Rh-Co-Ni compound Rh5Co8Ni3 (#156), Pt dopant on a Co site (Pt(Co)) (site 1 of 8), Pt doping level: 12.5% by BEEF-vdW => electronic DOS in a window of about ±0.4 eV centered on the Fermi energy 1.167 states/eV per atom, DOS spin polarization near EF -32.60 %, net μ_spin per cell 16.31 Bohr magnetons, maximum local spin moment 1.845 Bohr magnetons
Zr4Ni8AlGaSb2 (#12) by optPBE-vdW => electronic DOS in a window of about ±0.4 eV centered on the Fermi energy 0.577 states/eV per atom
Y5Sb3 (yttrium antimonide) (#193), As dopant on a Sb site (As(Sb)), 1 in every 12 substituted by OFR2 => electronic DOS in a window of about ±0.4 eV centered on the Fermi energy 0.764 states/eV per atom
Sc-In compound Sc3In7 (#2), Nb dopant on a Sc site (Nb(Sc)) (next to 10 In and 2 Sc), 1 in every 9 substituted by hybrid DFT (HSE06) => electronic DOS in a window of about ±0.4 eV centered on the Fermi energy 0.386 states/eV per atom
In2AlTe4 (indium aluminum telluride) (#121), neutral Al self-interstitial (Al(i)), 28-atom simulation cell by r2SCAN+rVV10+SOC => electronic DOS in a window of about ±0.4 eV centered on the Fermi energy 0.185 states/eV per atom
SrScPd2Al (I-4m2), neutral Pd vacancy, 25-atom cell by DFT-PBEsol => electronic DOS in a window of about ±0.4 eV centered on the Fermi energy 0.763 states/eV per atom
La3Ir4P4 (lanthanum iridium phosphide) (#71), neutral La-site vacancy (V(La)) (14-fold site), 33-atom simulation cell by hybrid DFT (HSE06) => electronic DOS in a window of about ±0.4 eV centered on the Fermi energy 0.303 states/eV per atom
MgTi3C (magnesium titanium carbide) (#221) by HISS => electronic DOS in a window of about ±0.4 eV centered on the Fermi energy 0.398 states/eV per atom
La3Pt9AlB2 (P-3m1) by r2SCAN+SOC => electronic DOS in a window of about ±0.4 eV centered on the Fermi energy 0.306 states/eV per atom
Sr2TaNbO6 (strontium tantalum niobium oxide) (#123), neutral Ta self-interstitial (Ta(i)), 30-atom simulation cell by r2SCAN+rVV10 => electronic DOS in a window of about ±0.4 eV centered on the Fermi energy 0.267 states/eV per atom
α-diplatinum silicide, Ca dopant on a Pt site (Ca(Pt)), 1 in every 16 substituted by AM05 => electronic DOS in a window of about ±0.4 eV centered on the Fermi energy 0.434 states/eV per atom
Pt-Pd-Cu compound PtPd14Cu (#38), neutral O interstitial defect (O(i)), 48-atom simulation cell by DFT-PBEsol => electronic DOS in a window of about ±0.4 eV centered on the Fermi energy 1.564 states/eV per atom